Calculated properties

Ca2Rh2Sb (C2/c) | MACE-MPA-0 (machine-learned potential) | average volume per atom: 22.4 A^3/atom
NiPtBi2 (P-3m1), (11-20) facet, 8.5 Å film | DFT (r2SCAN) | average nearest-neighbour interatomic distance: 2.644 angstrom | film thickness measured between the outermost atomic centers: 6.460 angstrom | shortest interatomic distance: 2.603 angstrom
SrCu2O3 (Cmmm), Cl(O) (6-fold site), 1 in 18 | DFT (r2SCAN) | energy of substitution: 2.08 eV
AuSn2Bi (R3m) | MACE-MPA-0 (machine-learned potential) | softest optical mode frequency at q = 0 (negative if unstable): 47.61 cm-1